Calculated properties

SnSi₅C₆ in P3m1, substitutional phosphorus impurity at the carbon site (site 2 of 6), substitution level 1/24 / hybrid DFT (HSE06) / computed widest DOS gap near the Fermi level E_F 0.946 eV / computed highest occupied to lowest unoccupied eigenvalue gap 0.000 eV
WAl4 in P1, Si substituting for Al (site 7 of 7), 1 in 24 / DFT (PBE) / substitutional energy 0.0 eV
WMoS₂Se₂ in Cm, 2D form, N = 2 layers / optB88-vdW / hole effective mass (harmonic mean over directions) 1.205 m₀
Ga2TeSe in Cm, sheet, 1 layer / PBE+D3(BJ) / avg. NN distance r_NN 2.510 Å / vertical distance between the top and bottom atoms 5.425 Å / lattice parameter a 3.948 Å / lattice constant b 22.79 Å
cubic SrF2 in Fm-3m / HSE06@PBE / computed band gap 9.1 eV
(010) BaSnS₂ surface in P2₁/c, thickness t = 11.9 Å / DFT-LDA / electron affinity χ 2.2 eV
AgCuIn6 in C2/m, (110) surface, 3.9 Å film / DFT (PBE) / computed band gap 0.0 eV
(112̄0) Hf₄Al₂CN surface in P3̄m1, thickness t = 4.8 Å / PET-OMat-S (machine-learned potential) / γ_surf 2.1 J/m^2
Sb2Te3 in R-3m, sheet, 1 layer / r2SCAN+rVV10 / IP 5.0 eV
distrontium cuprate (Sr₂CuO₃) in Immm, (100) facet, thickness t = 3.6 Å / BLYP / work function Φ 0.3 eV
Nb₃S₄ in P6₃/m, neutral vacant sulfur site (6-fold site), periodic cell with 28 atoms / DFT (r2SCAN) / D(E) averaged from about 0.4 eV below to about 0.4 eV above E_F 0.465 states/eV per atom
CoAl₂ in P3̄m1 / DFT (PBEsol) / E_form -0.2 eV atom⁻¹
BiSbAsPO8 in Pm / DFT (PBEsol) (remark: doubtful: the cell and its end members may not have kept one structure) / enthalpy of mixing ΔH_mix from the Pm end members BiSbAs₂O₈ and BiSbP₂O₈ 7.869 meV per atom
Sc₂F₃Br₃ in R3, 2D form, N = 2 layers / PBE0+D3(BJ) / computed E_g (direct) 4.548 eV
Ga6Se3Te2S, sheet / DFT (PBEsol) / computed band gap 1.9 eV
TiW2TaSi4 in Pmm2 / DFT-LDA / D(E) averaged from about 0.4 eV below to about 0.4 eV above E_F 0.477 states/eV per atom